DFT results

When ordered Cs2Hf0.5Zr0.5I4Br2 (C2/m, no. 12) is calculated with GGA-PBEsol, the ΔH_mix relative to Cs4HfZrI12 (R-3m) and Cs4HfZrBr12 (R-3m) is 4.323 meV per atom.